Computed values

ordered Sc$_{0.8}$In$_{0.2}$N (#166) by SevenNet-l3i5+D3(BJ) (machine-learned potential) (remark: without LO-TO splitting) → top optical phonon 689 cm⁻¹
CaCu2O2 (I41/amd), at 20 GPa by rigid-ion Morse (force field) (remark: doubtful: it relaxed to a cell whose proportions differ from the given one's by over 8%) → volume 9.8 Å³ per atom
silver scandium niobium oxide AgScNb₂O₇ (I4̄m2, no. 119), under 2.5 GPa pressure by DFT-PBEsol → volume 13.4 Å³ per atom
beta-copper(I) chloride by DFT-HSE06 → calculated band gap 2.49 eV [observed: CuCl (F-43m): band gap 3.5 eV (direct, approximate)]
Ta$_{2}$Ga$_{3}$ (#83) by DFT-PBEsol → lattice constant a 6.306 Å, lattice constant c 3.987 Å, density 11.96 g/cm³, mean distance to the nearest neighbour 2.632 Å
Pb$_{2}$NBr (#166) by PET-MAD-S 1.6 (machine-learned potential) → volume 24.0 Å³ per atom
NbSiC$_{2}$ (#156), 38% unlike-species pairs, P3m1 ordering by WC (remark: doubtful: it includes the strain energy of another functional's geometry) → energy relative to the P63mc order -30.28 meV/atom
ordered Pb$_{3}$Cd$_{0.5}$Zn$_{0.5}$Se$_{4}$ (#10) by DFT-PBE → lattice constant a 7.348 Å, lattice constant b 4.357 Å, lattice constant c 14.31 Å, density 7.589 g/cm³, mean distance to the nearest neighbour 2.872 Å, β of the conventional cell 101.4 °